Simulation summary

orthorhombic ZrMoCrN3 (Imm2, no. 44) / PBEsol+DMFT / largest lasting moment of a d shell in the paramagnet 0.576 μB / largest instantaneous moment of a d shell 2.006 μB / mass enhancement of the quasiparticles 1.373
D019 WCo3 (P6_3/mmc, no. 194), -0.8% biaxial strain parallel to (10-10) / PBEsol+DMFT / largest lasting moment of a d shell in the paramagnet 0.214 μB / largest instantaneous moment of a d shell 1.450 μB / mass enhancement of the quasiparticles 1.484
cubic TaCo (Pm-3m, no. 221) / PBEsol+DMFT (remark: not the ground state) / largest lasting moment of a d shell in the paramagnet 0.821 μB / largest instantaneous moment of a d shell 1.589 μB / mass enhancement of the quasiparticles 2.186
cubic LaCuO3 (Pm-3m, no. 221) / PBEsol+DMFT / largest lasting moment of a d shell in the paramagnet 0.088 μB / largest instantaneous moment of a d shell 0.941 μB / mass enhancement of the quasiparticles 1.288